{"compound": "Ir3 Ru2 Zn1", "space_group": "P4/mmm, no. 123", "system": "193Ir Mössbauer spectrum", "method": "r²SCAN", "average isomer shift relative to Ir metal [mm/s]": 0.46}